Simulation summary

[r2SCAN+rVV10] Y3Rh2NiIn3 [P31m], Sc substituting for Y, 1 in 9: density of states within about 0.4 eV of the Fermi energy = 0.608 states/eV per atom
[HSE06+D3] trigonal YHBrI [P3̄m1], 2D slab, 1 layer (remark: doubtful): IP = 6.71 eV
[HSE06] ω-tungsten diboride, Ir dopant on a W site, 1 in 16: density of states within about 0.4 eV of the Fermi energy = 0.216 states/eV per atom
[PBEsol+SOC] monoclinic Cr₂MnAg₂S₆ [C2/m], (010) facet, 5.1 Å film: maximum site-projected spin moment = 3.092 μ_B, maximum absolute m_orb over all atomic sites = 0.004 μ_B
[HSE06] triclinic Al₁₁PdLa [P1̄], neutral vacancy on the Al sublattice (next to 10 Al), 26-atom cell, from the pure elements (remark: doubtful: it includes the strain energy of another functional's geometry): ΔE_f = 0.18 eV
[r2SCAN] monoclinic CuNiLi₂O₄ [P2/m], Ag dopant on a Ni site, 1 in 4: lattice constant a = 5.014 angstrom, b-axis lattice constant = 2.787 angstrom, length of lattice vector c = 5.081 angstrom, average distance from the dopant site to its 6 nearest neighbors = 2.067 angstrom, change in average atomic volume = 3.191 %
[PET-OMat-S (machine-learned potential)] beta-lead dioxide, (100) facet, 12.5 Å film: surface formation energy = 0.69 J/m^2
[SG4] Nb5Se4 [I4/m], Lu substituting for Nb (12-fold site), 1 in 15 (remark: doubtful: it includes the strain energy of another functional's geometry): substitutional energy = 0.46 eV
[r2SCAN+SOC] hexagonal Sc₈Te [P6̄2m], (101̄0) facet, 7.2 Å film: density of states within about 0.2 eV of the Fermi energy = 1.412 states/eV per atom
[M11-L] monoclinic silicon [P2₁/m]: computed maximum bandgap in the neighbourhood of the Fermi energy = 1.301 eV, computed energy gap between occupied and unoccupied states = 1.301 eV [observed: Si (α): band gap = 1.1 eV]
[PBEsol] Mg2Ga [P31c], In substituting for Ga (site 1 of 2), 1 in 18: average distance from the dopant site to its 9 nearest neighbors = 2.916 angstrom
[HSE06] triclinic Na₂B₂Se₇ [P1̄], neutral O at an interstitial site, 44-atom cell, from the pure elements: ΔE_f = -1.20 eV